| crystal | functional | result |
|---|---|---|
| Aea2 Si2CN4(100) on I-42d CuGaTe2(110) | r²SCAN+rVV10 with HSE06 band edges | valence offset (film less substrate) -2.04 eV; conduction offset (film less substrate) 2.53 eV |
| ZnSe (100) (F-43m)/K2PtS2 (011) (Immm) heterojunction | r²SCAN+rVV10 with HSE06 band edges | valence offset (film less substrate) 0.322 eV; conduction offset (film less substrate) 0.259 eV |
| RuSi (100) (P2_13)/GeO2 (10-11) (P3_121) heterojunction | r²SCAN+rVV10 with HSE06 band edges | valence offset (film less substrate) 3.93 eV; conduction offset (film less substrate) -0.810 eV |
| Pb2ZrTiO6 (110) (I4mm) [perovskite (100)]/Sb2Se3 (100) (Pnma) heterojunction | r²SCAN+rVV10 with HSE06 band edges | valence offset (film less substrate) -0.476 eV |
| Zn2SnO4 (010) (Imma) [spinel (110)]/BaSnO3 (110) (Pm-3m) heterojunction | r²SCAN+rVV10 with HSE06 band edges | valence offset (film less substrate) 0.0310 eV; conduction offset (film less substrate) 0.262 eV |
| MgS (100) (Fm-3m)/Cu2ZnSiTe4 (001) (I-42m) heterojunction | r²SCAN+rVV10 with HSE06 band edges | valence offset (film less substrate) -2.04 eV; conduction offset (film less substrate) 0.915 eV |
| PdF4 (110) (Fdd2)/WSe2 (0001) (P6_3/mmc) heterojunction | r²SCAN+rVV10 with HSE06 band edges | valence offset (film less substrate) -2.03 eV; conduction offset (film less substrate) -0.494 eV |
| Ca2Ga2O5 (010) (Ima2)/ZnSiN2 (010) (Pna2_1) heterojunction | r²SCAN+rVV10 with HSE06 band edges | valence offset (film less substrate) -0.849 eV; conduction offset (film less substrate) -1.72 eV |
| NaCl (100) (Fm-3m)/AgGaSe2 (110) (I-42d) heterojunction | r²SCAN+rVV10 with HSE06 band edges | valence offset (film less substrate) -2.29 eV; conduction offset (film less substrate) 3.01 eV |
| Pm-3m ScF3(110) on Fd-3m Ge(110) | r²SCAN+rVV10 with HSE06 band edges | valence offset (film less substrate) -6.65 eV; conduction offset (film less substrate) 1.47 eV |
| P-6m2 InSe(0001) on P-3m1 Ge2As2Te5(0001) | r²SCAN+rVV10 with HSE06 band edges | valence offset (film less substrate) -0.807 eV; conduction offset (film less substrate) -0.158 eV |
| Xe (100) (Fm-3m)/CuGaO2 (01-12) (R-3m) heterojunction | r²SCAN+rVV10 with HSE06 band edges | valence offset (film less substrate) -2.36 eV; conduction offset (film less substrate) 2.17 eV |